DFT results

Calculations on Cs$_{3}$FeO$_{4}$ (#139) with r2SCAN meta-GGA yield a largest local spin magnetic moment μ$_{spin}$ of 3.063 μB.